DFT results

1. BFH₅N [Cmc2₁]: r2SCAN+D3(BJ) median energy of the optical transitions 13.52 eV
2. HfGeO4 [I41/a], +2.4% biaxial strain in the (110) plane: r2SCAN meta-GGA median energy of the optical transitions 9.848 eV, mean in-plane stress, positive in tension 8.675 GPa
3. Li2Ge2S3 [C2/m], on the lattice of Li2Ge2Se3: DFT (PBEsol) median energy of the optical transitions 3.182 eV
4. Ba₂GeS₃ [C2/c]: DFT (PBEsol) median energy of the optical transitions 4.473 eV